Calculated properties

Compound	Space group	System	Theory	Remark	Result
Ru	P63/mmc	C-F pair (interstitial C and F off-centre on a vacant Ru site), 96-site supercell, 3.54 Å apart, sharing no host neighbours, C beside 6 Ru, F beside 3 Ru	RPBE on rescaled r²SCAN geometries	not checked against measurements; may include binding to the vacancy beside F; the interaction reaches far, so further shells and periodic images may matter	pair binding energy (positive when binding is favorable) 0.283 eV
Mo	Im3̄m	Al_Mo-B_i pair, periodic simulation cell of 108 sites	RPBE on rescaled r²SCAN geometries	not checked against measurements; too high if a lone guest has a lower form; the interaction reaches far, so further shells and periodic images may matter	binding energy Eb in the most energetically favorable arrangement identified (positive values indicate attraction) 0.324 eV
Cu	Fm3̄m	Ir_Cu-N_i pair, separated by 3.16 Å, 3 host atoms adjacent to both, 6 Cu around N, 108-site supercell	PBEsol on rescaled r²SCAN geometries	not checked against measurements	pair binding energy (positive when binding is favorable) -0.144 eV